Simulation summary

ZrV₂Se₄Te₂ [No. 156] | r2SCAN+rVV10 | magnetic moment: 0.25 μB/atom
Hf5Ti2N3 [R-3m] | r2SCAN | density: 11.22 g/cm³ | mean distance to the nearest neighbour: 2.405 Å | lattice constant a: 3.164 Å | lattice constant c: 52.76 Å | mean distance from the Ti site to its 12 nearest neighbours: 3.090 Å